DFT results

1. Co2Al5 in P63/mmc, Sn substituting for Co (12-fold site), 1 in 8: DFT-r2SCAN substitution energy 4.18 eV
2. WMoCrC3 in P-6, Ni substituting for Cr, 1 in 6: DFT-PBEsol substitution energy 2.79 eV
3. ordered Mg0.25Cd0.75Se in P-43m, cubic, As(Se) center, 1 in 16: PET-OMat-S (machine-learned potential) substitution energy 1.85 eV
4. BaCaCu2Si2 in P-3m1, Sb substituting for Si, 1 in 8: DFT-r2SCAN (remark: doubtful) substitution energy -1.13 eV
5. C3 Hf5 Sn2 in C2/m, monoclinic, N(C) center (site 2 of 2), 1 in 9: DFT-PBEsol (remark: doubtful: two programs disagree under PBEsol) substitution energy -1.55 eV
6. Ag4 Sc1 Ti1 in P4/mmm, tetragonal, Pt(Ag) center (next to 5 Ag, 4 Sc and 1 Ti), 1 in 16: SevenNet-0 (machine-learned potential) substitution energy -1.80 eV
7. wurtzite CdTe in P63mc, Zn substituting for Cd, 1 in 18: PBEsol+D3(BJ) (remark: doubtful: it includes the strain energy of another functional's geometry) substitution energy 0.09 eV
8. Fe1 Mo1 V2 in Fm-3m, cubic, Ru(Fe) center, 1 in 8: DFT-HSE06 substitution energy -2.07 eV
9. 1T-titanium(IV) selenide, Si(Ti) center, 1 in 9: r2SCAN+D3(BJ) substitution energy 3.20 eV
10. hexagonal pentaniobium trisilicide, Bi(Si) center, 1 in 12: DFT (LDA) (remark: doubtful: it includes the strain energy of another functional's geometry) substitution energy 2.76 eV
11. Ru4 Sc3 V1 in P4/mmm, tetragonal, Nb(Sc) center (14-fold site), 1 in 12: DFT-PBEsol (remark: doubtful) substitution energy -0.13 eV
12. Al1 Nb2 Ru4 Ti1 in R-3m, rhombohedral, Pb(Al) center, 1 in 4: PET-OMAD-S (machine-learned potential) substitution energy 3.05 eV
13. Cd5 S5 Se1 Zn1 in R3, rhombohedral, Te(S) center (site 3 of 3), 1 in 10: MACE-MPA-0 (machine-learned potential) substitution energy 0.71 eV
14. zircon scandium orthovanadate, W(V) center, 1 in 6: DFT-PBEsol substitution energy 2.28 eV
15. Ge2 Hf2 Pd1 Zn1 in Pmc21, orthorhombic, Al(Zn) center, 1 in 4: DFT-r2SCAN substitution energy -0.31 eV
16. L12 Pt3Ag in Pm-3m, Ta substituting for Pt, 1 in 24: DFT-PBEsol substitution energy -2.28 eV